Compound; Space group; Theory; Remark; Formation energy [eV per atom]
Ag3POS3; Cm; PBEsol; -; -0.42
Au8In2SnPbSb4; Cmmm; r2SCAN; -; -0.09
Rb2KCu3As2; R-3m; PBEsol+D3(BJ); doubtful: it includes the strain energy of another functional's geometry; -0.17
VMnGa; I4mm; WC; doubtful: it includes the strain energy of another functional's geometry; -0.24
TiSiO4; Pmmm; PBEsol; -; -2.89
BeZn3SSe3; Cm; PET-OMat-S (machine-learned potential); -; -0.74
ordered In0.6Al0.4As0.4Sb0.6; R3m; LDA; doubtful: it includes the strain energy of another functional's geometry; -0.14
MgMn3Se2Te2; P3m1; r2SCAN; -; -0.83